Simulation summary

Within PET-OMAD-S+D3(BJ) (machine-learned potential), the (11-20) facet of ordered Na0.5Li0.5BeAs [P-3m1] (7.6 Å film) is found to have a surface energy per unit area of 0.92 J/m2. Within BLYP, the (11-20) facet of BaIrSbO6 [P312] (10.6 Å film) (remark: doubtful: it includes the strain energy of another functional's geometry) is found to have a surface energy per unit area of 0.68 J/m2. Within DFT-PBEsol, the (100) facet of BaCaCuO3 [C2/m] (12.4 Å film) is found to have a surface energy per unit area of 0.57 J/m2. Within DFT-HSE06, the (010) facet of Sr3Al2Ge2 [Immm] (4.8 Å film) (remark: doubtful: it includes the strain energy of another functional's geometry) is found to have a surface energy per unit area of 0.77 J/m2. The (100) facet of ordered Zr0.25Ti0.75N [I4/mmm] (6.5 Å film) was studied in DFT (LDA) (remark: doubtful: it includes the strain energy of another functional's geometry), where its surface energy per unit area equals 1.72 J/m2. Within r²SCAN+D3(BJ)-ATM, the (10-10) facet of In2AlN3 [P-3m1] (8.2 Å film) is found to have a surface energy per unit area of 2.45 J/m2. The (110) facet of Ta3Mo [Fm-3m] (6.9 Å film) was studied in DFT-r2SCAN, where its surface energy per unit area equals 2.68 J/m2. The (110) facet of V3PdCu [I4mm] (6.4 Å film) was studied in r²SCAN+SOC, where its surface energy per unit area equals 2.32 J/m2. The (110) facet of V2TaNb2C5 [C2/m] (11.6 Å film) was studied in DFT-PBEsol, where its surface energy per unit area equals 3.34 J/m2. Within DFT-r2SCAN, the (11-20) facet of Zr4AlC2Sb [P-6m2] (5.0 Å film) is found to have a surface energy per unit area of 1.89 J/m2. Within DFT-r2SCAN, the (110) facet of V2Sn [I4/mmm] (6.9 Å film) is found to have a surface energy per unit area of 1.55 J/m2. The (10-10) facet of Y3Ag2Al [P-3m1] (4.4 Å film) was studied in TM (remark: doubtful: it includes the strain energy of another functional's geometry), where its surface energy per unit area equals 1.36 J/m2. The (100) facet of SrMg2Ir2 [I4/mmm] (8.7 Å film) was studied in DFT-PBEsol, where its surface energy per unit area equals 1.26 J/m2. The (110) facet of Pt3Cu [P4/mmm] (3.9 Å film) was studied in r²SCAN+SOC (remark: doubtful: it includes the strain energy of another functional's geometry), where its surface energy per unit area equals 2.10 J/m2. Within DFT-HSE06, the (001) facet of BaAg2HfSe4 [I222] (12.7 Å film) is found to have a surface energy per unit area of 0.19 J/m2. Within DFT (LDA), the (100) facet of CsGaP [Immm] (3.8 Å film) (remark: doubtful: it includes the strain energy of another functional's geometry) is found to have a surface energy per unit area of 0.55 J/m2. Within DFT-HSE06, the (100) facet of AgZnPO4 [I-4] (10.2 Å film) is found to have a surface energy per unit area of 0.54 J/m2. The (110) surface of Nb6CP2 [C2/m] (12.7 Å film) was studied in SevenNet-l3i5 (machine-learned potential), where its surface energy per unit area equals 2.45 J/m2. The (100) facet of W2Cr [I4/mmm] (7.6 Å film) was studied in SevenNet-0 (machine-learned potential), where its surface energy per unit area equals 4.05 J/m2. Within DFT-r2SCAN, the (110) facet of MgRh2Al [P4/mmm] (10.6 Å film) is found to have a surface energy per unit area of 2.02 J/m2. The (110) surface of Cu2HfS3 [C2/m] (10.8 Å film) was studied in PET-MAD-S 1.6+D3(BJ) (machine-learned potential), where its surface energy per unit area equals 0.87 J/m2. The (100) facet of NaAg2Cl3 [I4/mmm] (3.9 Å film) was studied in DFT-r2SCAN, where its surface energy per unit area equals 0.34 J/m2. Within DFT-HSE06, the (11-20) facet of Na4CdAs2 [R-3m] (7.7 Å film) is found to have a surface energy per unit area of 0.37 J/m2. Within vdW-DF2, the (11-20) surface of K5AuP2 [R-3m] (5.6 Å film) (remark: doubtful: it includes the strain energy of another functional's geometry) is found to have a surface energy per unit area of 0.43 J/m2. The (10-10) surface of SrMgAl4 [P6/mmm] (8.0 Å film) was studied in HSEsol (remark: doubtful: it includes the strain energy of another functional's geometry), where its surface energy per unit area equals 1.08 J/m2. The (001) surface of Co4Ni [C2/m] (10.5 Å film) was studied in MEAM (force field), where its surface energy per unit area equals 2.07 J/m2. The (100) surface of IrB [Cmcm] (6.0 Å film) was studied in DFT-r2SCAN, where its surface energy per unit area equals 2.60 J/m2. Within PBEsol+D3(BJ), the (11-20) facet of SrGe2 [R-3m] (4.1 Å film) (remark: doubtful: it includes the strain energy of another functional's geometry) is found to have a surface energy per unit area of 0.96 J/m2. Within DFT-PBEsol, the (100) facet of LaRhGeO [P4/nmm] (6.2 Å film) is found to have a surface energy per unit area of 1.43 J/m2. Within WC, the (010) facet of ordered Ga0.75Al0.25P0.75As0.25 [Pmm2] (9.7 Å film) (remark: doubtful: it includes the strain energy of another functional's geometry) is found to have a surface energy per unit area of 0.89 J/m2. The (010) facet of Rb2Cu2ZrS4 [C2/m] (7.6 Å film) was studied in DFT-HSE06, where its surface energy per unit area equals 0.41 J/m2. Within MACE-MPA-0 (machine-learned potential), the (101) surface of Hf4CoP [P4/mcc] (4.0 Å film) is found to have a surface energy per unit area of 1.78 J/m2.